Calculated properties

crystal  symmetry  system  theory  remark  result
GeSi3  P-4m2, no. 115  oxygen interstitial (O(i)), ordered alloy  r2SCAN with HSE06 band edges  a further charge may be stable; a lower state may be missing; this method missed its lab check  only thermodynamically stable charge state 0.00 e
InF3 + AlH3 → InHF2 + AlH2F (gas-phase ligand exchange)  -  -  r2SCAN-D4//ωB97X-D3(BJ)  not checked against measurements  Δ_rH(298 K) -173.3 kJ/mol
wurtzite GaN  P63mc  Ba on Ga's site, charge -1, no free-carrier scattering, 1e20 defects/cm³, 300 K, relaxation-time approximation  r2SCAN + T-matrix and Boltzmann transport  this method missed its lab check on dopants that give free carriers; the defect's scattering is probably a little low  cut-off frequency below which phonon modes account for 50% of the lattice heat conduction 3.3 THz; phonon mean free path at 50% cumulative thermal conductivity 120 nm
clean β-Si3N4(0001) slab  -  surface Si atom (bonded to 3 N, and to P of the adsorbate; 0.1 Å below the adsorbate-free surface's top heavy atom) beside reacted PH3 (split into PH2 (on Si) and H (on N)), at a coverage of 0.67/nm²  HSE06 ΔSCF on r2SCAN+rVV10 geometries  its lab check passed, but had no case like this; the surface is metastable, as it has a lower form; other products may be lower  Si 2p3/2 core ionization energy (relative to the vacuum level of the surface with no adsorbate, calibrated using one experimental peak) 106.04 eV; Si 2p3/2 chemical shift referenced to the substrate's own Si 2p3/2 line -0.77 eV
Si(nPr)Cl3 adsorbed on bare θ-TaN(0001), ending in Ta  -  coverage 1.12 per nm², reacted: split into SiC3H7 (on Ta) and 3 × Cl (on Ta), 3 Si-Cl bonds opened  vdW-DF2  the same calculation in r2SCAN+rVV10 missed its lab check; the surface is metastable, as it has a lower form; other products may be lower  reactive adsorption energy from the gas (negative if exothermic) -5.64 eV
the gas-phase dissociative ionization e⁻ + CNMe → CN + CH3⁺ + 2 e⁻  -  parent molecule: methyl isocyanide  PBE0-D3(BJ)//ωB97X-D3(BJ)  -  thermodynamic threshold energy at 0 K 14.36 eV
Y5Si3C  P63/mcm  r2SCAN structure  LAK  -  average Fermi velocity 2.40 ×10⁵ m/s
clean Ru(0001)  -  dicarbonyl(cyclopentadienyl)cobalt adsorbed on a full inhibitor layer of butanethiol (bound by BuSH → C4H9S* + ½ H2; 5.7 per nm²), 1.57 nm² supercell, gas pressure 10 Pa  transition-state theory on r2SCAN+rVV10  not checked against measurements; with estimated vibrations  log10 θ_mol,eq (fractional, non-reactive) at 250 °C -10.2
amorphous oxide with a metal composition of In:Ga:Zn = 1:3:2  -  O atom (bonded to 2 Ga and 1 Zn; 2.80 Å from the defect) at an O vacancy (charge +2; the missing O was bonded to 3 Ga; nearest metals Ga at 2.3 Å, Ga at 2.6 Å, Ga at 2.8 Å, Ga at 2.8 Å and Zn at 2.9 Å)  r2SCAN meta-GGA  such values missed their lab check; a learned potential made the glass  ¹⁷O QCC (C_Q) 5.50 MHz; quadrupole asymmetry parameter η 0.79
gaseous RuOBr3⁺  -  triplet, cation of: tribromooxoruthenium  ωB97X-D3(BJ)  -  vibrational zero-point energy 0.174 eV; harmonic frequency of the softest vibrational mode 80 cm-1; highest vibrational frequency in the harmonic approximation 1064 cm-1
α-In2Se3 homobilayer in the AcBbA BcCaB configuration with both tetrahedrally coordinated sides at the interface  -  compressed along the stacking direction at 1 GPa, stacking written bottom first, anions in caps  optB86b-vdW  not checked against measurements; a layer's own planes slip at some shifts, so it may keep its form only by symmetry  calculated electronic band gap 0.49 eV
elementary step *WOCl4 + *AlH2 → *WOCl3 + *AlH2Cl on the W(110) surface  -  -  harmonic transition-state theory on RPBE//rev-vdW-DF2  close to its periodic image, so may depend on the cell's size; the barrier may be far too high, as the path may not begin at the reactant's lowest pose; only an estimate, as no saddle converged  log10 of the forward rate constant in s⁻¹ at 200 °C, per site at unit coverages 7.3; log10 of the forward rate constant in s⁻¹ at 300 °C, per site at unit coverages 8.4; log10 of the forward rate constant in s⁻¹ at 400 °C, per site at unit coverages 9.1; log10 of the site-normalized backward rate constant in s⁻¹ at unit coverages, 300 °C -6.9
Cr segregant at the coincidence interface between Cu(111) and β-Si3N4(0001)  -  most stable solute position, Γ = 1/0.50 atoms/nm², 9:1 interface supercell, twisted by 0°, Si3N4 lattice strained -0.3% and -0.3%  r2SCAN meta-GGA  an idealized interface, with no sites tried inside the Si3N4  nearest N neighbour distance from the Cr solute 1.95 Å; nearest Cu neighbour distance from the Cr solute 2.52 Å; nearest Si neighbour distance from the Cr solute 2.57 Å; atoms-in-molecules (AIM) charge of the Cr solute atom 0.90 e; Hirshfeld magnetic moment of the chromium solute 3.13 μB; Voronoi polyhedral volume of the Cr solute atom 12.8 Å3
Fe-doped wurtzite AlN with Fe on 4.17% of cation sites  -  no applied stress, one SQS realization with cell contents Al46Fe2N48, uniformly poled (one domain)  DFT-LDA  the same calculation in r2SCAN+rVV10 missed its lab check  piezoelectric modulus d33 6.0 pm/V; piezoelectric modulus d31 -2.5 pm/V; piezoelectric modulus d15 -3.1 pm/V; d33,f (clamped film, along c) 4.41 pm/V
Al2O3/As-terminated GaAs(001)  -  Ga atom (bonded to 4 As at 2.44 to 2.51 Å; 2.3 Å into the GaAs from the interface) in a stack  PBEsol ΔSCF on HSE06 geometries  atoms' shifts narrowly missed their lab check; one small model of the interface  Ga 2p binding energy shift relative to the average inside the GaAs layer 0.02 eV; initial-state ΔBE(Ga 2p) vs. mean line in the GaAs interior -0.02 eV; Ga 2p final-state shift vs. the mean BE inside the GaAs layer 0.04 eV
Ti single atom + V_S(top) in free-standing 1T-TiS2 monolayer  -  -  r2SCAN+rVV10  not checked against measurements; a trap on the path costs more to leave; assumes that the spin changes freely  E_b(top→bottom) through the sheet, referenced to the landing site 1.04 eV; penetration barrier from below, relative to the landing site 1.47 eV